Simulation summary

1. C1 Ge2 Si2 Sn1 in Imm2, No. 44: PW91 density of states within about 0.2 eV of the Fermi level 0.018 states/eV per atom